Compound & Space group & Case & Theory & Remark & Result \\
\hline
α-cristobalite SiO$_{2}$(101) surface with 4.9 single silanol groups per nm² & - & band of the Si-O stretch of OH bonded to Si (the higher in wavenumber of 2 such; 3 modes per cell) at the reacting site after the step O-SiMe3* + Sn(NMe2)4 → O-Sn(NMe2)3* + SiMe3(NMe2) (earlier: SiMe3(NMe2) binds at O-H and loses NMe2 as HNMe2), 1.6 nm² cell & rev-vdW-DF2 & such values missed their lab check in r2SCAN+rVV10; the product may have lower forms & harmonic wavenumber (intensity-weighted mean) 941 cm-1 \\
amorphous InGaZnO_x (In/Ga/Zn molar ratio 1/1/2) & - & Zn atom (neighbours O at 1.93, 1.99 and 2.02 Å; H at 1.68 Å; nearest metal In at 3.09 Å; 1.68 Å from the defect) at an O vacancy holding one H (charge -1; as H on metal; the missing O was bonded to 2 In and 2 Zn; nearest metals Zn at 1.9 Å, In at 2.1 Å, Zn at 2.7 Å, In at 3.0 Å and Ga at 3.2 Å) & HSE06 on r²SCAN geometries & such values missed their lab check; a learned potential made the glass; metals trap two of the electrons, and in HSE06 such forms are almost never as stable as charge +1 & quadrupole coupling C_Q of ⁶⁷Zn -20.8 MHz; field-gradient asymmetry η 0.32 \\
interstitially incorporated Zn in amorphous Cu$_{50}$Ta$_{50}$ & - & relaxed from the largest voids, mean over sites & r2SCAN meta-GGA & not checked against measurements; a learned potential made the glass & solution energy (against bulk Zn) 0.29 eV; solution energy at the easiest hop's saddle (against bulk Zn) 1.17 eV \\
amorphous ternary oxide containing indium and zinc in a mole ratio of 2 to 1 & - & O atom (neighbours Zn at 1.92 Å (which has 4 O), Zn at 1.93 Å (4 O), Zn at 1.95 Å (4 O), Zn at 1.99 Å (4 O)), defect-free, quenched sample 3 & r²SCAN ΔSCF & not checked against measurements; a learned potential made the glass & core-level O 1s binding-energy shift (relative to its element's mean in the defect-free film) 0.65 eV \\
reaction ZrI* + H* → Zr* + HI* on Al-terminated D023-ZrAl3(110) & - & - & harmonic transition-state theory on rev-vdW-DF2 & this method missed its lab check on barriers; no saddle was found on the path & log10 of the forward rate constant in s⁻¹ (200 °C, per site at unit coverages) -13.0; log10 of the forward rate constant in s⁻¹ (300 °C, per site at unit coverages) -8.2; log10 of the forward rate constant in s⁻¹ (400 °C, per site at unit coverages) -4.8; log10 of the backward rate constant in s⁻¹ (300 °C, per site at unit coverages) 12.8 \\
a shorted capacitor of wurtzite Al0.86B0.14N (0001) between Ta(111) electrodes & - & 8 cation planes thick, ordered alloy with zigzag chains of the rarer cation, bcc Ta strained to fit the film, single domain & PBEsol with a finer k-mesh on r²SCAN+rVV10 geometries & the same calculation in r2SCAN+rVV10 missed its lab check; an electrode reconstructed; an interface reacted; includes any change in the interface's bonding & change in the electron barrier on polarization switching (pointing away from the electrode minus toward it) 0.33 eV \\
V_O + SH complex near the a-SiO$_{2}$/a-InGaZnO$_{4}$ interface & - & 0.8 Å into the amorphous InGaZnO4 from interface 1 & TASK & one site in one model; a metastable level in HSE06; the glass itself may hold the carrier; the passivant doesn't stay bonded at the defect; includes a wider rearrangement of the stack; the same calculation in HSE06 missed its lab check & transition level above valence band of amorphous InGaZnO4 (+2/+1) 0.20 eV \\
Si$_{2}$Ti & Fddd & random distribution of F on the Si sublattice, 11.9 per 100 lattice sites, or 18% of the Si sites & LDA on PBEsol geometries & the lattice partly rebuilt itself on relaxing & density of states at the Fermi level 0.49 states/(eV atom) \\
Ru(0001) (clean) & - & band of the bend of CH bonded to two C, Pt and Ru (mixed with the twist of CH2 bonded to C and Ru; the 3rd highest in wavenumber of 8 such; one mode per cell) at the reacting site after the step Pt(MeCp)Me3 → C9H15Pt* + H* (Pt(MeCp)Me3 dissociates at a C-H bond of the ring's methyl), 1.0 nm² cell & DFT (PBEsol) & such values missed their lab check in r2SCAN+rVV10; the product may have lower forms & harmonic wavenumber 1163 cm-1 \\
C diffusion along the Σ3 (112)[1-10] symmetric tilt grain boundary in fcc Ir & - & - & r2SCAN meta-GGA & this method missed its lab check & migration barrier of the interstitial C (along [1-10]) 0.43 eV; migration barrier of the interstitial C (along [11-1]) 1.78 eV \\
cuprite Cu$_{2}$O & - & H interstitial (H$_{\mathrm{i}}$), charge +1, Cs symmetry, local vibrational mode: the 2nd highest of 6 found about its light atoms, a bend or wag of H across its bond to O & PBEsol at r²SCAN's lattice & the structure may be metastable in r2SCAN & harmonic wavenumber 807 cm-1 \\
amorphous ternary oxide containing indium and zinc in a mole ratio of 5 to 1 & - & In atom (with a share of the trapped electrons; neighbours O at 2.15, 2.19, 2.25, 2.29 and 2.37 Å; nearest metal Zn at 2.88 Å; 2.88 Å from the defect) at interstitial H (charge -1; as a hydroxyl; nearest metals Zn at 2.5 Å, In at 2.7 Å, In at 2.9 Å, In at 2.9 Å and In at 3.1 Å) & LAK on r²SCAN geometries & such values missed their lab check, which had only other elements; a learned potential made the glass; it may ionize in a larger cell; metals trap two of the electrons, and in HSE06 such forms are almost never as stable as charge +1; includes a lasting rearrangement of the glass & quadrupole coupling C_Q of ¹¹⁵In -180 MHz; field-gradient asymmetry η 0.44 \\
the reaction AlF3* → AlF2* + F* on Pt(111) & - & - & harmonic transition-state theory on rev-vdW-DF2 & this method missed its lab check on barriers & log10 of the forward rate constant in s⁻¹ (200 °C) -0.1; log10 of the forward rate constant in s⁻¹ (300 °C) 2.2; log10 of the forward rate constant in s⁻¹ (400 °C) 3.7; log10 of the backward rate constant in s⁻¹ (300 °C, per site at unit coverages) 11.9; log10 of the reaction probability per collision from the gas (300 °C) -5.2 \\
zero-bias MIM junction of FE ZrO$_{2}$(111) (Pca2_1) with Ru(0001) on both sides & - & 6 cation planes thick, hcp Ru strained to fit the film, abrupt single-domain model, polarization counted from cubic fluorite, with 1 O added for each outermost cation at its top interface, polarized away from the top interface & TASK on r²SCAN+rVV10 geometries & not checked against measurements & out-of-plane electric field in the film (negative if it opposes the polarization) -4.5 MV/cm \\
CH2NCH adsorbed on Al/Cu-terminated η2-CuAl(001) (axes b < c < a) & - & - & rev-vdW-DF2 & - & net Bader charge on the adsorbate -1.67 e; work function change on adsorption (one adsorbate per 1.23 nm²) 0.01 eV; highest harmonic wavenumber of the adsorbate 3003 cm-1 \\
amorphous ternary oxide containing gallium and zinc in a mole ratio of 5 to 1 & - & O atom (neighbours Ga at 1.87 Å (which has 4 O), Ga at 1.88 Å (5 O), Ga at 1.98 Å (4 O); 2.66 Å from the defect) at interstitial H (charge -1; as H on metal; nearest metals Ga at 1.5 Å, Ga at 2.4 Å, Ga at 2.6 Å, Ga at 3.0 Å and Ga at 3.1 Å) & LAK on r²SCAN geometries & such values missed their lab check; a learned potential made the glass; usually not the lowest form at this charge & quadrupole coupling C_Q of ¹⁷O 3.47 MHz; field-gradient asymmetry η 0.53 \\